Calculated properties

Formula	Space group	Theory	Energy of formation [eV/atom]
InMg	P4/mmm	r²SCAN	-0.1